Calculations on TiFe₂Co₂Au (No. 44) (-1% isotropic strain within the (001) plane) with MVS (remark: doubtful) yield an average DOS within approximately ±0.2 eV of the Fermi level of 0.592 states/eV per atom, a spin polarization near the Fermi level of -35.85 % and a maximum spin magnetic moment on a single atom of 2.763 μ_B.
Calculations on Ba4CaS5 (R-3m) with PBEsol (remark: without LO-TO splitting) yield a highest-frequency Γ mode without LO–TO splitting of 271 cm-1.
Calculations on K2Na2SiO4 (C2/m) with HSE06 (remark: without LO-TO splitting) yield a highest-frequency Γ mode without LO–TO splitting of 689 cm-1.
With AM05, we obtain for Mn₂RhIn (No. 216) (remark: not the ground state) a formation enthalpy of 0.06 eV/atom.
With r2SCAN, we obtain for Hf4C3N (Cmmm) a volume of 12.3 A^3/atom.
Calculations on PtAl₆Si₂ (No. 189) with PBEsol yield a volume of 16.1 A^3/atom.
Calculations on Al₄Si (No. 87) with LDA yield a formation enthalpy of 0.08 eV/atom.
Calculations on Cd3S2Te (Imm2) with PBEsol+D3(BJ) yield a theoretical band gap of 0.41 eV.